| Crystal | Space group | Theory | net magnetic moment μ [Bohr magnetons per atom] |
|---|---|---|---|
| Bi$_4$PbHg$_3$Rb$_2$ | #99 | DFT-r2SCAN | 0.00 |
| PtZr$_6$Sb$_2$ | #189 | DFT-r2SCAN | 0.00 |
| NbZrSb | #129 | DFT-PBE | 0.00 |
| TiZrN | #31 | DFT-r2SCAN | 0.00 |
| RbSnF3 | R3c | DFT-r2SCAN | 0.00 |
| NbS$_2$F$_2$ | #2 | DFT-r2SCAN | 0.00 |
| Fe$_2$LuGe$_2$ | #139 | DFT-r2SCAN | 1.05 |
| K2CoTlH6 | Fm-3m | DFT-PBE | 0.00 |
| InCdMgLi | #216 | DFT-PBEsol | 0.00 |
| AgCd2AlTe4 | I-42m | r²SCAN+rVV10 | 0.00 |
| LiCaBi | Pnma | HSE06+D3 | 0.00 |
| Li2CuSiP | Amm2 | DFT-PBE | 0.00 |
| Mo$_3$Zn$_2$O$_8$ | #160 | DFT-r2SCAN | 0.00 |
| SrTl$_4$S$_3$ | #140 | DFT-r2SCAN | 0.00 |
| YAlSn | Cmcm | DFT-r2SCAN | 0.00 |
| Na$_4$KSb$_4$ | #71 | r²SCAN+rVV10 | 0.00 |